Calculated properties

With band alignment in G0W0 (on r2SCAN's bands), we obtain for the (110) GaO12Ti4V surface [Cmm2] an ionization energy (G0W0) of 8.40 eV and an electron affinity χ of the lowest-energy surface from G_0W_0 of 6.06 eV.
Calculations on the (001) Cl6Li2Pb surface [C2/m] with band alignment in G0W0 (on r2SCAN's bands) yield an ionization energy (G0W0) of 9.80 eV and an electron affinity χ of the lowest-energy surface from G_0W_0 of 5.86 eV.
Calculations on the (110) surface of MgInIO6 [P42nm] with band alignment in G0W0 (on r2SCAN's bands) yield an ionization energy (G0W0) of 9.84 eV and an electron affinity χ of the lowest-energy surface from G_0W_0 of 6.23 eV.
With band alignment in G0W0 (on r2SCAN's bands), we obtain for the (010) BaHg2S4Zn surface [I222] an ionization energy (G0W0) of 7.49 eV and an electron affinity χ of the lowest-energy surface from G_0W_0 of 5.14 eV.
With band alignment in G0W0 (on r2SCAN's bands), we obtain for the (0001) AlGaO6W surface [P312] an ionization energy (G0W0) of 9.90 eV and an electron affinity χ of the lowest-energy surface from G_0W_0 of 6.12 eV.
With band alignment in G0W0 (on r2SCAN's bands), we obtain for the (001) surface of YBi2O4Cl [P4/mmm] an ionization energy (G0W0) of 7.90 eV and an electron affinity χ of the lowest-energy surface from G_0W_0 of 5.06 eV.
With band alignment in G0W0 (on r2SCAN's bands), we obtain for the (10-2) surface of In2O(PO4) [P-1] an ionization energy (G0W0) of 7.82 eV and an electron affinity χ of the lowest-energy surface from G_0W_0 of 3.68 eV.
Calculations on the (0001) Cl12Pb3Tl2 surface [P-3] with band alignment in G0W0 (on r2SCAN's bands) yield an ionization energy (G0W0) of 8.97 eV and an electron affinity χ of the lowest-energy surface from G_0W_0 of 5.28 eV.
With band alignment in G0W0 (on r2SCAN's bands), we obtain for the (111) Ag2O4TiZn surface [C2/m] an ionization energy (G0W0) of 6.25 eV and an electron affinity χ of the lowest-energy surface from G_0W_0 of 3.85 eV.
With band alignment in G0W0 (on r2SCAN's bands), we obtain for the (001) BaBiBrO2 surface [P4/nmm] an ionization energy (G0W0) of 7.56 eV and an electron affinity χ of the lowest-energy surface from G_0W_0 of 4.80 eV.
With band alignment in G0W0 (on r2SCAN's bands), we obtain for the (100) CdS4SnSr surface [I-4] an ionization energy (G0W0) of 7.45 eV and a depth of the G0W0 quasiparticle conduction band edge below the vacuum level of 4.44 eV.
With band alignment in G0W0 (on r2SCAN's bands), we obtain for the (100) surface of InAsO4 [I41/amd] an ionization energy (G0W0) of 9.92 eV and an electron affinity χ of the lowest-energy surface from G_0W_0 of 5.29 eV.
With band alignment in G0W0 (on r2SCAN's bands), we obtain for the (010) Al2Ga2S5Se surface [Pmc21] an ionization energy (G0W0) of 7.54 eV and an electron affinity χ of the lowest-energy surface from G_0W_0 of 3.80 eV.
With band alignment in G0W0 (on r2SCAN's bands), we obtain for the (100) surface of defect chalcopyrite CdGa2Se4 [I-4] an ionization energy (G0W0) of 7.58 eV and an electron affinity χ of the lowest-energy surface from G_0W_0 of 5.02 eV.
Calculations on the (11-20) ferroelectric LiO3Ta surface with band alignment in G0W0 (on r2SCAN's bands) yield an ionization energy (G0W0) of 9.34 eV and an electron affinity χ of the lowest-energy surface from G_0W_0 of 3.43 eV.
With band alignment in G0W0 (on r2SCAN's bands), we obtain for the (11-20) O12PbSn3Zn4 surface [R3] an ionization energy (G0W0) of 8.95 eV and an electron affinity χ of the lowest-energy surface from G_0W_0 of 6.23 eV.
With band alignment in G0W0 (on r2SCAN's bands), we obtain for the (110) ClLiO4Te2 surface [P4/mmm] an ionization energy (G0W0) of 7.55 eV and an electron affinity χ of the lowest-energy surface from G_0W_0 of 5.94 eV.
Calculations on the (0001) rhombohedral ClOY surface with band alignment in G0W0 (on r2SCAN's bands) yield an ionization energy (G0W0) of 9.63 eV and an electron affinity χ of the lowest-energy surface from G_0W_0 of 2.88 eV.
Calculations on the (10-14) O6Pb3Ti surface [R3] with band alignment in G0W0 (on r2SCAN's bands) yield an ionization energy (G0W0) of 6.96 eV and a depth of the G0W0 quasiparticle conduction band edge below the vacuum level of 4.21 eV.
Calculations on the (0001) surface of Li2Er8H8S9 [R-3m] with G0W0 from r2SCAN, with the vacuum from r2SCAN (remark: 4f levels left out) yield an ionization energy (G0W0) of 3.92 eV and a depth of the G0W0 quasiparticle conduction band edge below the vacuum level of 0.87 eV.
With band alignment in G0W0 (on r2SCAN's bands), we obtain for the (001) BF6Tl surface [P21] an ionization energy (G0W0) of 12.81 eV and an electron affinity χ of the lowest-energy surface from G_0W_0 of 7.83 eV.
Calculations on the (10-14) AgO3Ta surface [R-3c] with band alignment in G0W0 (on r2SCAN's bands) yield an ionization energy (G0W0) of 7.29 eV and an electron affinity χ of the lowest-energy surface from G_0W_0 of 3.66 eV.
With band alignment in G0W0 (on r2SCAN's bands), we obtain for the (001) surface of VO(PO4) [P4/n] an ionization energy (G0W0) of 9.05 eV and an electron affinity χ of the lowest-energy surface from G_0W_0 of 5.48 eV.
With band alignment in G0W0 (on r2SCAN's bands), we obtain for the (101) surface of PbHfF8 [I-4m2] an ionization energy (G0W0) of 12.65 eV and an electron affinity χ of the lowest-energy surface from G_0W_0 of 6.88 eV.
Calculations on the (010) BePoTeZn surface [Pmn21] with band alignment in G0W0 (on r2SCAN's bands) yield an ionization energy (G0W0) of 5.38 eV and an electron affinity χ of the lowest-energy surface from G_0W_0 of 3.20 eV.
Calculations on the (010) CsInO4Si surface [Imm2] with band alignment in G0W0 (on r2SCAN's bands) yield an ionization energy (G0W0) of 8.84 eV and an electron affinity χ of the lowest-energy surface from G_0W_0 of 3.20 eV.
Calculations on the (100) B3IrS3 surface [Cmc21] with G0W0 from r2SCAN, with the vacuum from r2SCAN yield an ionization energy (G0W0) of 6.57 eV and a depth of the G0W0 quasiparticle conduction band edge below the vacuum level of 3.24 eV.
With band alignment in G0W0 (on r2SCAN's bands), we obtain for the (0001) BiO6SbSr surface [P312] an ionization energy (G0W0) of 6.60 eV and an electron affinity χ of the lowest-energy surface from G_0W_0 of 2.67 eV.
Calculations on the (20-1) O7SiTa2 surface [C2] with band alignment in G0W0 (on r2SCAN's bands) yield an ionization energy (G0W0) of 8.65 eV and an electron affinity χ of the lowest-energy surface from G_0W_0 of 3.58 eV.
Calculations on the (101) Cl2Zn surface [I-42d] with band alignment in G0W0 (on r2SCAN's bands) yield an ionization energy (G0W0) of 10.69 eV and an electron affinity χ of the lowest-energy surface from G_0W_0 of 3.88 eV.
With band alignment in G0W0 (on r2SCAN's bands), we obtain for the (010) Cl2InO2Tl surface [P2/c] an ionization energy (G0W0) of 8.74 eV and an electron affinity χ of the lowest-energy surface from G_0W_0 of 5.85 eV.
With band alignment in G0W0 (on r2SCAN's bands), we obtain for the (001) surface of AuThNTe [P4/nmm] an ionization energy (G0W0) of 5.37 eV and an electron affinity χ of the lowest-energy surface from G_0W_0 of 4.02 eV.